lone Co adatom on the Ag-alloyed Cu(100) surface, with Ag in 25% of top-layer sites; transition-state theory on RPBE with r²SCAN+rVV10's prefactor (remark: not checked against measurements; the added element's arrangement is assumed); hopping rate per path in the easiest direction at 25 °C 840 s⁻¹; hopping rate per path in the easiest direction at 100 °C 89000 s⁻¹; hopping rate per path in the easiest direction at 250 °C 1.8e+07 s⁻¹; hopping rate per path in the easiest direction at 400 °C 3.4e+08 s⁻¹